DFT results

We ran SevenNet-l3i5 (machine-learned potential) on L10 AuAg (space group P4/mmm) (+1% biaxial strain in the (100) plane, other dimensions held) and found that its E$_{strained}$ − E$_{unstrained}$ is 2.646 meV/atom and its average of the two in-plane principal stresses (tension taken as positive) is 2.286 GPa.

We ran SevenNet-0 (machine-learned potential) on Tl$_4$AsF (space group R$\bar{3}$m, #166) (+1% uniaxial deformation along [11$\bar{2}$0]) and found that its volume per atom is 28.6 Å3/atom.